Computed values

Zn diffusion in bulk hcp Ru by r2SCAN (remark: this method missed its lab check) -> activation energy for migration of the Zn–vacancy pair on Ru sites 2.16 eV